Within AM05, V$_5$S$_8$ (C2/m, monoclinic) is found to have a magnetic moment of 0.42 μB per atom.